First-principles data

Nb₁₄CrB₃₀ (P6/mmm)
functional: DFT-r2SCAN
mean atomic volume: 9.2 A^3/atom